Computed values

compound  functional  remark  result
oxygen adlayer on a Tc(0001) slab strained by +3%  PET-MAD (a learned potential)  -  ΔE_ads(O, θ = 1/4 ML) -4.91 eV; differential O chemisorption energy (1/4 → 1/2 ML) -4.50 eV; differential O chemisorption energy (1/2 → 1 ML) -4.07 eV; wavenumber of the perpendicular mode of adsorbed O at 1/4 ML 510 cm^-1
oxygen adlayer on a Zn(0001) slab strained by -4.9%  r2SCAN (our DFT code)  -  ΔE_ads(O, θ = 1/4 ML) -1.42 eV; differential O chemisorption energy (1/4 → 1/2 ML) -1.01 eV; differential O chemisorption energy (1/2 → 1 ML) 2.19 eV; wavenumber of the perpendicular mode of adsorbed O at 1/4 ML 497 cm^-1
oxygen adsorbed on a single atomic layer of iridium over osmium on ruthenium (0001) subjected to -4.2% strain  PET-MAD (a learned potential)  -  ΔE_ads(O, θ = 1/4 ML) -2.19 eV; differential O chemisorption energy (1/4 → 1/2 ML) -1.86 eV; differential O chemisorption energy (1/2 → 1 ML) -0.37 eV; wavenumber of the perpendicular mode of adsorbed O at 1/4 ML 535 cm^-1
oxygen adlayer on a Ni(111) slab strained by -2.5%  PET-MAD (a learned potential)  -  ΔE_ads(O, θ = 1/4 ML) -3.45 eV; differential O chemisorption energy (1/4 → 1/2 ML) -2.31 eV; differential O chemisorption energy (1/2 → 1 ML) -0.381 eV; wavenumber of the perpendicular mode of adsorbed O at 1/4 ML 566 cm^-1
O-covered Rh–Ir–Rh(111) surface under a strain of -2.5%  HSE06 (our DFT code)  -  ΔE_ads(O, θ = 1/4 ML) -1.83 eV; differential O chemisorption energy (1/4 → 1/2 ML) -1.22 eV; differential O chemisorption energy (1/2 → 1 ML) -0.0226 eV; work-function change Δφ at 1/4 monolayer 1.14 eV
oxygen adlayer on Sc(0001)  r2SCAN (our DFT code, four layers)  -  ΔE_ads(O, θ = 1/4 ML) -6.84 eV; work-function change Δφ at 1/4 monolayer -0.037 eV; wavenumber of the perpendicular mode of adsorbed O at 1/4 ML 285 cm^-1
atomic oxygen on the Ir–Ir–Pd(111) surface strained by +0.6%  the mean of r2SCAN and BEEF-vdW  -  ΔE_ads(O, θ = 1/4 ML) -1.81 eV; differential O chemisorption energy (1/4 → 1/2 ML) -1.48 eV; differential O chemisorption energy (1/2 → 1 ML) -0.768 eV; work-function change Δφ at 1/4 monolayer 0.11 eV; wavenumber of the perpendicular mode of adsorbed O at 1/4 ML 417 cm^-1; ΔE for exchanging the top two layers in the presence of oxygen 0.00 eV per atom
oxygen on a monolayer of Os on Ir on Ag(111)  BEEF-vdW (Quantum ESPRESSO, free layers: 2, layers: 4)  -  ΔE_ads(O, θ = 1/4 ML) -3.52 eV; differential O chemisorption energy (1/4 → 1/2 ML) -2.63 eV; differential O chemisorption energy (1/2 → 1 ML) -1.44 eV; work-function change Δφ at 1/4 monolayer 0.07 eV; wavenumber of the perpendicular mode of adsorbed O at 1/4 ML 369 cm^-1
oxygen adlayer on a Pb(111) slab strained by +8%  the mean of r2SCAN and BEEF-vdW  the structure didn't stay intact  ΔE_ads(O, θ = 1/4 ML) -1.56 eV; work-function change Δφ at 1/4 monolayer -0.13 eV; wavenumber of the perpendicular mode of adsorbed O at 1/4 ML 200 cm^-1; ΔE for exchanging the top two layers in the presence of oxygen 0.00 eV per atom
oxygen adlayer on a Cu(111) slab strained by -2%  the mean of r2SCAN and BEEF-vdW  -  ΔE_ads(O, θ = 1/4 ML) -1.42 eV; differential O chemisorption energy (1/4 → 1/2 ML) -0.048 eV; differential O chemisorption energy (1/2 → 1 ML) 1.37 eV; work-function change Δφ at 1/4 monolayer 1 eV; wavenumber of the perpendicular mode of adsorbed O at 1/4 ML 482 cm^-1; ΔE for exchanging the top two layers in the presence of oxygen 0.00 eV per atom
oxygen adlayer on an Ir(111) slab strained by +5%  HSE06 (VASP, free layers: 2, layers: 4)  -  ΔE_ads(O, θ = 1/4 ML) -2.28 eV; differential O chemisorption energy (1/4 → 1/2 ML) -1.27 eV; differential O chemisorption energy (1/2 → 1 ML) -1.38 eV; work-function change Δφ at 1/4 monolayer 0.25 eV
O-covered Fe–Cu–Fe(110) surface under a strain of +8.5%  r2SCAN (VASP)  -  ΔE_ads(O, θ = 1/4 ML) -4.06 eV; differential O chemisorption energy (1/4 → 1/2 ML) -2.87 eV; differential O chemisorption energy (1/2 → 1 ML) -1.97 eV; wavenumber of the perpendicular mode of adsorbed O at 1/4 ML 423 cm^-1